Calculated properties

r2SCAN+SOC predicts that the orthorhombic Al6Au2Pd(100) surface [Immm] (t_film = 4.2 Å) has a work function of 4.66 eV.
MS-B86bl predicts that Zr5AlSn2 [C2/c] has a density of states within about 0.4 eV of the Fermi level of 0.942 states/eV per atom.
N12 predicts that As at the Ge position (AsGe) (site 2 of 7) in rhombohedral SnGe11 [R3] (1-in-44 replacement) has a density of states within about 0.4 eV of the Fermi level of 0.149 states/eV per atom.
HSE06 predicts that Ag at the Rh position (AgRh) in cubic RhMoZrHf [F-43m] (1-in-8 replacement) has a substitution energy of 2.16 eV.
r2SCAN+D3(BJ) gives a neutral vanadium-on-Mo antisite defect (next to 6 S) in monoclinic VMo3S6Se2 [Cm] (24-atom simulation cell) a mean outward shift of the defect site's first shell of neighbours of -0.036 Å and a largest shift of a host atom of 0.052 Å.
r2SCAN predicts that Ir at the Cu position (IrCu) in stannite copper cadmium tin selenide [I-42m] (1-in-8 replacement) (remark: doubtful: the moment doesn't fit the electron count, so bands are partly filled on this k-mesh) has a net spin moment of the cell of 1.037 μB and a largest spin moment on one atom of 0.467 μB.
LDA predicts that TaMo [C2/m] (remark: doubtful: it includes the strain energy of another functional's geometry) has a formation energy of -0.14 eV per atom.
r2SCAN gives a neutral Cu-on-Ag antisite (next to 8 Ag and 4 Cu) in Ag7Cu [I4/mmm] (32-atom cell, Ag-rich) a formation energy of -0.12 eV.
HSE06 predicts that a (10-10)-oriented film of CuZr6As2 (thickness ≈ 13 Å, indices referred to the ordered cell, Hf substituted for the outermost Zr) has a work function of 3.70 eV.
rMS-RPBEl predicts that B at the N position (BN) in δ-tungsten mononitride [P-6m2] (5.56% B doping) has a density of states within about 0.4 eV of the Fermi level of 0.465 states/eV per atom.
HSE06 gives V2RhPt3 [Pmm2] (remark: doubtful: it includes the strain energy of another functional's geometry) a formation energy of -0.59 eV per atom.
optPBE-vdW gives Fe2Co3Ni2 [R3m] (remark: doubtful: it includes the strain energy of another functional's geometry) a formation energy of 0.03 eV per atom.
HSE06 predicts that a neutral La-on-Ba antisite defect (LaBa) in rhombohedral TaLaBa2O6 [R-3] (30-atom simulation cell) has a calculated widest gap near the Fermi level of 4.829 eV, a calculated gap between filled and empty levels of 0.000 eV and a largest spin moment on one atom of 0.190 μB.
BLYP gives hexagonal TiSc2B6 [P6/mmm] a density of states within about 0.2 eV of the Fermi level of 0.284 states/eV per atom.
r2SCAN gives the (11-20) surface of PdNiF2 [R-3m] (4.3 Å film) a density of states within about 0.2 eV of the Fermi level of 0.599 states/eV per atom, a spin polarisation near the Fermi level of -98.73 % and a largest spin moment on one atom of 1.637 μB.
PBEsol gives the tetragonal Al5Ni2RuTi2(101) surface [P4/mmm] (t_film = 11.4 Å) a work function of 3.96 eV.